Simulation summary

r2SCAN run on 2H-cuprous aluminate (P63/mmc), uniaxial strain ε = +1.6% along [11-20] finished: conduction-band effective mass = 0.71 m_0